Calculated properties

[HISS] H_i in the interfacial region of Si3N4 on Si(111), on the a-Si3N4 side, 0.1 Å from interface 2, bonds: 1 N at charge +1, 1 Si at charge -1 (remark: one site in one model; the same calculation in HSE06 missed its lab check): Fermi energy relative to the Si VBM at which charge states +1 and 0 are equally stable = 0.68 eV, Fermi energy relative to the Si VBM at which charge states 0 and -1 are equally stable = 1.01 eV
[TASK] B atom on the Si dangling-bond site, back-bonded to two Si and one O, near the HfSiO4/Si(001) interface, d = 0.7 Å into Si, interface 1: upper Si(001)/HfSiO4 (remark: one site in one model; a metastable level in HSE06; a nearby site is lower; a lower state of another sort isn't counted; includes a wider rearrangement of the stack; the carrier is trapped on other atoms nearby; the same calculation in HSE06 missed its lab check): Fermi energy relative to the Si VBM at which charge states +1 and 0 are equally stable = 0.44 eV
[HISS] interstitial H near the interface of Al2O3 on Si(001), 3.7 Å into the Si from interface 1, the upper (001) face of Si against Al2O3, bonded to 2 Si at charge +1, bonded to 1 Si at charge -1 (remark: one site in one model; its depth differs with its charge; the same calculation in HSE06 missed its lab check): Fermi energy relative to the Si VBM at which charge states +1 and 0 are equally stable = 1.00 eV
[HSE] interstitial O near the interface of SiO2 on Si(001) under 1.5% biaxial tension, 5.1 Å into the amorphous SiO2 from interface 2, bonded to 1 O + 1 Si at charge 0, bonded to 2 Si at charge -2 (remark: one site in one model; the defect moves or rebonds away from this site; not converged with the cell's size; its depth differs with its charge; this method missed its lab check): Fermi energy relative to the Si VBM at which charge states -1 and -2 are equally stable = 0.81 eV, (-1/-2) charge transition level below the CBM of Si = 0.06 eV, defect level (-1/-2) above EV of a-SiO2 = 4.76 eV, E_CBM(a-SiO2) − ε(-1/-2) = 2.72 eV
[TASK] Se_N at a two-Si-backed N dangling-bond site near the Si2N2O/Si(001) interface, depth in a-Si2N2O = 0.4 Å, relative to interface 1 (remark: one site in one model; one charge is only metastable; the same calculation in HSE06 missed its lab check): Fermi energy relative to the Si VBM at which charge states +1 and 0 are equally stable = -0.51 eV
[HSE] H_i in the interfacial region of HfO2 on Si(001), a-HfO2, 0.6 Å from interface 2 (bottom Si(001) face against HfO2), 1 O neighbours for q = +1, 1 Si neighbours for q = -1 (remark: one site in one model; this method missed its lab check): Fermi energy relative to the Si VBM at which charge states +1 and -1 are equally stable = 0.80 eV, (+1/-1) charge transition level below the CBM of Si = 0.32 eV, defect level (+1/-1) above EV of a-HfO2 = 3.65 eV, E_CBM(a-HfO2) − ε(+1/-1) = 1.90 eV
[HSE] an O vacancy near the interface of Hf0.5Zr0.5O2/SiO2 on Si(001), 2.7 Å into the amorphous Hf0.5Zr0.5O2 from interface 2, the first interface of SiO2 with Hf0.5Zr0.5O2, at a site bonded to 1 Hf + 2 Zr (remark: one site in one model; includes a wider rearrangement of the stack; not converged with the cell's size; a lower structure may be missing; this method missed its lab check): Fermi energy relative to the Si VBM at which charge states +2 and 0 are equally stable = 0.96 eV, (+2/0) charge transition level below the CBM of Si = 0.16 eV, defect level (+2/0) above EV of a-SiO2 = 4.44 eV, E_CBM(a-SiO2) − ε(+2/0) = 3.03 eV, defect level (+2/0) above EV of a-Hf0.5Zr0.5O2 = 4.11 eV, E_CBM(a-Hf0.5Zr0.5O2) − ε(+2/0) = 1.20 eV
[r²SCAN] O_i in the interfacial region of Si4O5N2 on Si(001), depth of 0.1 Å in amorphous Si4O5N2 from interface 1, 2 Si neighbor(s) in charge state 0, 2 Si neighbor(s) in charge state -2 (remark: one site in one model; one charge is only metastable; its rebonding leaves an atom further out short of a bond; the same calculation in HSE06 missed its lab check): Fermi energy relative to the Si VBM at which charge states 0 and -1 are equally stable = 3.48 eV, Fermi energy relative to the Si VBM at which charge states 0 and -2 are equally stable = 1.98 eV
[TASK] O vacancy near the interface of ZrO2/SiO2 on the Si(001) substrate, 2.3 Å into amorphous SiO2 from interface 3 (second SiO2/ZrO2 interface), site bonded to 2 Si (remark: one site in one model; one charge is only metastable; not converged with the cell's size; the same calculation in HSE06 missed its lab check): Fermi energy relative to the Si VBM at which charge states +1 and 0 are equally stable = -1.47 eV